Simulation summary

diamond cubic Si [#227], Au-Si pair (Au_{Si}–Si_{i}), total magnetic moment 1 μB for q = 0 and 0 μB for q = -1, metastable configuration at q = 0 | DD-r²SCAN (remark: it has rearranged away from the named sites; one charge is never the lowest (negative U)) | E(0/-) - E_VBM 0.60 eV | E_CBM - E(0/-) 0.55 eV
wurtzite GaN, Cd-Mn pair (Cd_{Ga}–Mn_{Ga}), lowest-energy structure taken separately for each charge | DD-r²SCAN (remark: not checked against measurements) | E(0/-) - E_VBM 1.52 eV | rate of change with pressure of E_T − E_V for the (0/-1) level 14 meV/GPa | pressure coefficient of E_C − ε(0/-1) 24 meV/GPa